Computed values

[EAM (force field)] Ag5Al3 (C2): volume per atom = 16.7 Å³/atom
[SevenNet-0 (machine-learned potential)] rhombohedral ordered In₀.₂Sc₀.₈N (R3m): elastic modulus C44 = 39.73 GPa, Poisson's ratio (Hill) = 0.350, polycrystalline longitudinal elastic wave velocity v_l = 7.098 km s⁻¹, transverse sound velocity v_t of the polycrystalline aggregate = 3.409 km s⁻¹, Debye temperature from elastic wave velocities = 463.2 K
[DFT (PBEsol)] elpasolite-type InAgCs₂F₆: volume per atom = 18.3 Å³/atom
[DFT (PBEsol)] hexagonal aluminum phosphide (P6₃mc), lattice fixed to that of AlAs: lowest optical phonon frequency at Γ (imaginary shown as negative) = 113.6 cm-1, mean clamped-ion dielectric constant = 8.649; vs experiment: unstrained AlP (sphalerite, F-43m): electronic permittivity = 7.5 (derived from refractive index measurements)
[PBE+U] CoIn2F8 (P21/c): magnetic moment = 0.27 μB per atom
[EAM (force field)] tetragonal NiFe (P4/mmm), lattice fixed to that of FePt: lowest optical phonon frequency at Γ (imaginary shown as negative) = 142.0 cm-1
[r²SCAN+D4] rhombohedral AlB₄N₅ (R3m): calculated E_g^dir = 4.480 eV
[WC] monoclinic HfZrGe₂Si₂ (C2), -2.25% strain applied along the [001] axis: calculated band gap = 0.00 eV
[SevenNet-l3i5 (machine-learned potential)] rhombohedral magnesium metastannate (R32), lattice fixed to that of CdSnO₃: elastic modulus C44 = 37.90 GPa, Poisson's ratio (Hill) = 0.254, polycrystalline longitudinal elastic wave velocity v_l = 5.272 km s⁻¹, transverse sound velocity v_t of the polycrystalline aggregate = 3.029 km s⁻¹, Debye temperature from elastic wave velocities = 420.3 K
[DFT (PBEsol)] orthorhombic AgNiCo₂ (Pmm2): DOS within ~0.2 eV of E_F = 1.174 states/eV per atom, mean Fermi velocity ⟨v_F⟩ = 2.355 10⁵ m/s, spin polarization near E_F = -70.83 %, largest local magnetic moment (spin contribution) = 1.696 μ_B, direction-averaged Drude plasma frequency = 5.753 eV, orientationally averaged ρλ figure of merit = 7.946 10⁻¹⁶ Ω m²
[DFT (r2SCAN)] A15 V3As (Pm-3n): volume per atom = 13.0 Å³/atom
[DFT (PBEsol)] Sc2In2SeS3Te2, sheet: calculated band gap = 0.25 eV